Computed values

Within r²SCAN, zinc aluminum oxide (Zn₂Al₂O₅) [P6₃/mmc, hexagonal] is found to have a cell volume per atom of 11.3 Å^3/atom.